r2SCAN+rVV10 gives the (100) surface of C8HN4O2Rb (P21/c) (ending in half a plane of OH over half a plane of RbCN2, half a plane of CN, half a plane of C, half a plane of CO, half a plane of CN, half a plane of C, half a plane of C, half a plane of CN, half a plane of CO, half a plane of C, half a plane of CN, half a plane of RbCN2, half a plane of OH and OH, from the bulk band edges) an IP of 5.54 eV. HSE06 gives a (001)-oriented trirutile zinc tantalate surface (top layer a half-occupied layer of ZnO₂, then Ta, from the bulk band edges) an IP of 7.77 eV. HSE06 predicts that a (110)-oriented Gd₁₁Y₅O₂₄ surface (#5) (top layer GdO₃, then 2 Gd and YO₃, from the bulk band edges) has an IP of 5.57 eV. HSE06 gives the (102) surface of BaAgSF (P4/nmm) (ending in AgF over BaS, from the bulk band edges) an IP of 4.68 eV. HSE06 predicts that a (100)-oriented Ba₉Ge₄O surface (#87) (top layer BaO, then Ge, from the bulk band edges) has an IP of 2.39 eV. r²SCAN gives the (010) surface of AgScCr2O8·2H2O (P-1) (ending in H over half a plane of O2H2 and O, from the bulk band edges) an IP of 6.27 eV. HSE06 predicts that the (10-11) surface of Zn2GeO4 (R-3) (ending in O over Zn, Ge, O, Zn (out of ZnO) and 2 O, from the bulk band edges) has an IP of 8.66 eV. r2SCAN+rVV10 predicts that a (101)-oriented Ag₂InAlSe₄ surface (#82) (top layer Ag, then Se and Ag, from the bulk band edges) has an IP of 5.73 eV. r2SCAN+rVV10 gives a (001)-oriented aluminium trichloride surface (#12) (top layer 3 Cl, then 2 Al, from the bulk band edges) an IP of 8.08 eV. r2SCAN+rVV10 gives a (110)-oriented spinel Tm₂MgSe₄ surface (top layer a half-occupied layer of Tm, then Se, from the bulk band edges) (remark: 4f levels left out) an IP of 5.92 eV. r2SCAN+U gives a (010)-oriented surface of MnFeO(BO₃) (#62) (top layer a half-occupied layer of MnFeO(BO3), then MnFeO(BO3), from the bulk band edges) an IP of 4.62 eV. r2SCAN+rVV10 predicts that the (100) surface of NbOI2 (C2) (ending in I over I and Nb2O2, from the bulk band edges) has an IP of 5.47 eV.